When V_O+H near the a-Al$_2$O$_3$/SnO(001) interface (1.1 Å into the amorphous Al2O3 from interface 1) is calculated with HSE06+D3(BJ) (remark: one site in one model; one charge is only metastable; a nearby site is lower; a lower state of another sort isn't counted; this method missed its lab check), the thermodynamic charge-state transition energy (+1/0) from the valence band top of SnO is 1.35 eV and the thermodynamic charge-state transition energy (+1/-1) from the valence band top of SnO is 0.92 eV.
When an O atom (bonded to 1 In, 1 Ga and 2 Zn; 3.93 Å from the defect) at interstitial H (charge -1; as a hydroxyl; nearest metals Zn at 2.5 Å, Zn at 2.6 Å, In at 2.7 Å, In at 2.8 Å and In at 3.1 Å) in amorphous In-Ga-Zn oxide (In:Ga:Zn = 1:3:6) is calculated with DFT (r2SCAN) (remark: such values missed their lab check; a learned potential made the glass; metals trap two of the electrons, and in HSE06 such forms are almost never as stable as charge +1), the nuclear quadrupole coupling constant C_Q of ¹⁷O is 2.46 MHz and the asymmetry parameter of the nuclear quadrupole interaction is 0.81.
When (Al, W) co-doped monoclinic Hf$_{0.5}$Zr$_{0.5}$O$_2$ (P21/c) with 12.5% Al and 6.25% W on the cation sites (stress-free, one quasi-random Hf13Zr13Al4W2O64 cell) is calculated with r2SCAN+rVV10, the mean bond length around W is 1.922 Å.
We ran hybrid DFT (HSE06) on Si substituting for Hf next to Sr substituting for Hf (Si$_{Hf}$–Sr$_{Hf}$) in HfZrO$_4$ in #7 (polar orthorhombic phase, Hf and Zr in alternate (001) planes, charge -1, spin 1/2, about C1 symmetry, nucleus: Hf with 7 O at 2.07 to 2.21 Å, 2.14 Å from the atom with the most spin) (remark: this charge is never the stable one; the isotropic part lacks core polarization) and found that its principal component of A(¹⁷⁷Hf) with the smallest absolute value is -12.8 MHz, its ¹⁷⁷Hf HFC principal value A$_{ii}$ (second largest in magnitude) is -13.3 MHz and its principal component of A(¹⁷⁷Hf) with the largest absolute value is -14.5 MHz.